Crystal; Space group; Case; Functional; Result
Nb7Cu; I4/mmm; sheared by +1.8% between the [001] and [100] axes; r2SCAN; "density of states within about 0.2 eV of the Fermi energy 1.005 states/eV per atom; elastic strain energy 0.738 meV/atom; shearing stress 0.727 GPa"
CoPt7; I4/mmm; (001) biaxial strain, ε = +1.6%; EAM (force field); atomic volume 15 Å³ per atom